A neutral Al monovacancy (site 2 of 3) in NbRuCoAl (P4mm) (supercell size: 48 atoms) was studied in r2SCAN+rVV10 (remark: not the ground state), where its density of states N(E) averaged over approximately E<sub>F</sub> ± 0.4 eV equals 0.522 states/eV per atom, its degree of spin polarisation around E<sub>F</sub> equals 26.28 % and its largest atomic spin magnetic moment equals 1.716 Bohr magnetons.